## CuTaS2 [R3m]
DFT-r2SCAN results
ρ: 7.87 g/cc
cohesive energy: 5.27 eV/atom

## CrFeP4 [P2/m]
DFT-r2SCAN results
ρ: 4.68 g/cc
ΔE vs. competing phases: 65 meV/atom
cohesive energy: 4.00 eV/atom

## SrAg3O4 [Pm-3n]
r2SCANh results
ρ: 7.15 g/cc

## TaWB8 [P-6m2]
DFT-r2SCAN results
ρ: 8.83 g/cc
cohesive energy: 6.79 eV/atom
density of states at the Fermi energy: 0.25 per eV per atom

## Li3Mg2Ti2B2 [P-6m2]
DFT-r2SCAN results
ρ: 2.09 g/cc
ΔE vs. competing phases: 68 meV/atom
cohesive energy: 3.67 eV/atom
density of states at the Fermi energy: 0.43 per eV per atom

## Ti2B2C [R-3m]
DFT-r2SCAN results
ρ: 4.68 g/cc
ΔE vs. competing phases: 9 meV/atom
cohesive energy: 6.93 eV/atom
density of states at the Fermi energy: 0.10 per eV per atom

## PtGa2I8 [C2/m]
r2SCAN+rVV10 results
ρ: 5.21 g/cc
ΔE vs. competing phases: 12 meV/atom
cohesive energy: 2.60 eV/atom

## SnGeSe2 [Pmn21]
r2SCAN+rVV10 results
ρ: 5.72 g/cc
ΔE vs. competing phases: 23 meV/atom
cohesive energy: 3.57 eV/atom

## ReMnB4 [P-6m2]
DFT-PBE results
ρ: 9.27 g/cc
ΔE vs. competing phases: 18 meV/atom
cohesive energy: 6.51 eV/atom
density of states at the Fermi energy: 0.29 per eV per atom

## LiMgNi2O4 [Imma]
DFT-PBE results
ρ: 4.86 g/cc
ΔE vs. competing phases: 87 meV/atom
cohesive energy: 4.59 eV/atom
density of states at the Fermi energy: 0.33 per eV per atom

## Na2PtSe2 [Cmc21]
r2SCAN+rVV10 results
ρ: 6.01 g/cc
ΔE vs. competing phases: -27 meV/atom
cohesive energy: 3.70 eV/atom

## beta-SrCN2 [R-3m]
DFT-r2SCAN results
ρ: 3.08 g/cc
ΔE vs. competing phases: -415 meV/atom
cohesive energy: 5.73 eV/atom